Computed values

Task: estimate the HSE06 result for Ru(Si) in 4H-silicon carbide [P6₃mc] (ground-state configuration in each charge state) (remark: not checked against measurements).
Answer: change in defect formation energy at -1.5% volumetric strain under hydrostatic deformation, charge state +1, Fermi level at the VBM 96 meV, change in defect formation energy at +1.5% volumetric strain under hydrostatic deformation, charge state +1, Fermi level at the VBM -92 meV, change in defect formation energy at -2% biaxial strain in the (001) plane for charge state +1, with the Fermi level at the VBM 306 meV, change in defect formation energy at +2% biaxial strain in the (001) plane for charge state +1, with the Fermi level at the VBM -136 meV, ΔE_form (-1% strain, uniaxial stress ∥ [100], q = +1, EF at VBM, most stable orientation) 101 meV and ΔE_form (+1% strain, uniaxial stress ∥ [100], q = +1, EF at VBM, most stable orientation) -15 meV